Task: estimate the r2SCAN meta-GGA result for Au8PdSn2 (space group Immm, #71).
Answer: σ_abs/V for a small spherical nanoparticle in water at λ = 400–700 nm 20 μm²/μm³ and σ_abs/V for a small spherical nanoparticle in water at λ = 700–1350 nm 3.1 μm²/μm³

Task: estimate the r2SCAN meta-GGA result for AsGeZr2 (space group R-3m, #166).
Answer: plasma frequency 4.89 eV, Fermi-surface rms average of v_F 6.68 ×10⁵ m/s, figure of merit ρ_0λ 14.2 ×10⁻¹⁶ Ω m², minimum plasma frequency 4.88 eV, largest intraband plasma frequency 4.90 eV and electrical resistivity times electron mean free path (ρ·λ) for transport along the best axis 14.2 ×10⁻¹⁶ Ω m²

Q: What does r2SCAN+rVV10 give for Ag2CeS4Tl2 (space group C2/m, #12)?
A: The n-type DOS effective mass is 31 m0, the effective conduction band density of states (300 K) is 4.4e+21 cm⁻³, the splitting between the lowest and second-lowest conduction bands is 0.02 eV, the m_h is 2.0 m0, the m_h* (DOS) is 2.9 m0 and the N_v at room temperature is 1.2e+20 cm⁻³.

Task: estimate the r2SCAN meta-GGA result for Er2O5S2Ti2 (space group I4/mmm, #139).
Answer: ab-plane hole mass 0.53 m0

Q: What does r2SCAN meta-GGA give for O7Ti2Y2 (space group Cmc21, #36)?
A: The number of electrons in occupied 4d states per Y atom is 1.1, the VBM-referenced center of mass of the occupied Y 4d partial DOS is -2.63 eV, the number of electrons in occupied 3d states per Ti atom is 2.0, the VBM-referenced center of mass of the occupied Ti 3d partial DOS is -2.84 eV, the number of electrons in occupied 2p states per O atom is 4.9 and the VBM-referenced center of mass of the occupied O 2p partial DOS is -2.01 eV.

Task: estimate the r2SCAN meta-GGA result for Ti2Ni2RhIrGa2 (space group P-4m2).
Answer: magnetic moment per atom 0.00 Bohr magnetons per atom

Q: What does r2SCAN+rVV10 give for C2H5N3NaO4PS (space group P-1, #2)?
A: The second-order elastic constant C24 is 2.7 GPa, the second-order elastic constant C25 is 2.1 GPa, the second-order elastic constant C26 is -7.3 GPa, the second-order elastic constant C34 is 7.7 GPa, the second-order elastic constant C35 is 3.9 GPa and the second-order elastic constant C36 is 1.7 GPa.

Q: What does r2SCAN+rVV10 give for Br6CsLiTc (space group P312, #149)?
A: The magnetic moment per atom is 0.00 Bohr magnetons per atom.

Q: What does r2SCAN+rVV10 give for KHgCl3 (space group C2/m)?
A: The minimum mercury–chlorine bond distance d_min is 2.43 Å and the minimum potassium–chlorine bond distance d_min is 3.07 Å.

Task: estimate the r2SCAN meta-GGA result for Ag2LaSc (space group P4/mmm, #123).
Answer: σ_abs/V for a small spherical nanoparticle in water at λ = 400–700 nm 25 μm²/μm³ and σ_abs/V for a small spherical nanoparticle in water at λ = 700–1350 nm 7.3 μm²/μm³

Q: What does r2SCAN meta-GGA give for Zn11Zr (space group I41/amd, #141)?
A: The average Zr Bader charge is 1.44 e and the average Zn Bader charge is -0.13 e.

Q: What does r2SCAN+rVV10 give for Pt2RbTe3 (space group R-3m, #166)?
A: The number of electrons in occupied 5p states per Te atom is 4.3 and the VBM-referenced center of mass of the occupied Te 5p partial DOS is -3.00 eV.